Calculated properties

Ge(SO3)(SeO3) (P213) was studied in r2SCAN+rVV10, where its density ρ equals 4.16 g/cc, its formation energy ΔE_cp relative to the most competing phases equals 68 meV/atom and its E_coh per atom equals 4.26 eV/atom.
Within DFT (r2SCAN), AlSi10C12P (P3) is found to have a density ρ of 3.22 g/cc, a formation energy ΔE_cp relative to the most competing phases of 43 meV/atom and an E_coh per atom of 6.31 eV/atom.